DFT results

When a surface O atom (bonded to H and Al, and to Mo of the adsorbate; 0.6 Å below the adsorbate-free surface's top heavy atom) beside reacted Mo(NtBu)2(NMe2)2 (turned into C12H31MoN4 (with H from the slab, on O)) on amorphous Al2O3 with 7.2 OH per nm² (coverage 0.45 per nm²) is calculated with PBEsol ΔSCF on r2SCAN+rVV10 geometries (remark: its lab check passed, but had no case like this; one small patch, and a learned potential made the glass; the surface is metastable, as it has a lower form; other products may be lower), the O 1s core-level binding energy (CLBE, from the surface's pre-adsorption vacuum level, aligned to one measured peak) is 536.96 eV and the XPS chemical shift of O 1s from the substrate component is 0.91 eV.